formula  system  method  remark  result
Ge vacancy defect near the (001) Ge/GeO2 interface  2.1 Å into the Ge from interface 1, at a site bonded to 4 Ge  HSE06 hybrid DFT  one site in one model; the defect moves or rebonds away from this site; includes a wider rearrangement of the stack; not converged with the cell's size; this method missed its lab check  vertical trap level E_T − E_V(Ge) for charge 0 → -1 0.70 eV; energy gained by relaxing the defect in charge state -1 from the geometry of charge state 0 0.45 eV; vertical trap level E_T − E_V(Ge) for charge -1 → 0 -0.12 eV; energy gained by relaxing the defect in charge state 0 from the geometry of charge state -1 0.38 eV; total mass-weighted displacement, 0/-1 9.0 amu^½ Å
H interstitial near the Al2O3–Ge(001) interface  0.7 Å into the amorphous Al2O3 from interface 1, the upper (001) face of Ge against Al2O3, bonded to 1 O at charge +1, bonded to 1 O at charge -1  HSE06 hybrid DFT  one site in one model; one charge is only metastable; includes a wider rearrangement of the stack; the H stays a proton, with its electrons on the stack's own atoms; its depth differs with its charge; this method missed its lab check; includes rebonding  vertical trap level E_T − E_V(Ge) for charge 0 → +1 -0.20 eV; energy gained by relaxing the defect in charge state +1 from the geometry of charge state 0 2.10 eV; total mass-weighted displacement, +1/0 14.9 amu^½ Å